Simulation summary

Within r2SCAN+rVV10, antimony selenoiodide (space group Pnma, no. 62) is found to have a shear modulus of 11 GPa and a Young's modulus of 28 GPa.
Hg₃BeSe₄ (mercury beryllium selenide) (space group I4̄2m, no. 121) was studied in r2SCAN+rVV10, where its shear modulus equals 19 GPa and its Young's modulus equals 51 GPa.
Within r2SCAN+rVV10, Rb2Ge2Se5 (space group C2/c) is found to have a shear modulus of 6 GPa and a Young's modulus of 16 GPa.
Within r2SCAN+U, ilmenite-type ZnMnO₃ is found to have a shear modulus of 63 GPa and a Young's modulus of 171 GPa.